DFT results

Task: estimate the r2SCAN result for hexagonal Pd6LaAs4 in P-6m2.
Answer: formation energy -0.62 eV per atom

Q: What does r²SCAN+rVV10 give for tetragonal GaNi5Te2 in I4/mmm?
A: The formation energy is -0.28 eV per atom.

Task: estimate the r2SCAN result for orthorhombic Ga2In3Sr3 in Cmcm.
Answer: formation energy -0.57 eV per atom

Task: estimate the r²SCAN+rVV10 result for BaSnS3 in Cmcm.
Answer: formation energy -1.29 eV per atom

Q: What does r2SCAN give for orthorhombic SnNi2Ti2 in Cmmm?
A: The formation energy is -0.41 eV per atom.

Task: estimate the r2SCAN result for tetragonal Ir4PrB4 in P4_2/n.
Answer: formation energy -0.62 eV per atom

Task: estimate the r2SCAN result for tetragonal PtLaCa in P4/mmm.
Answer: formation energy -0.88 eV per atom

Task: estimate the r2SCAN result for monoclinic Pt3NiGe4 in Pm.
Answer: formation energy -0.42 eV per atom

Q: What does r2SCAN give for Sc3ZrMn8 in P1?
A: The formation energy is -0.12 eV per atom.

Q: What does r2SCAN give for tetragonal AlZr2ScN in P4/mmm?
A: The formation energy is -1.05 eV per atom.

Task: estimate the r2SCAN result for spinel MgIn2O4 in Fd-3m.
Answer: formation energy -2.13 eV per atom

Q: What does r2SCAN give for HfCo5B2 in Immm?
A: The formation energy is -0.24 eV per atom.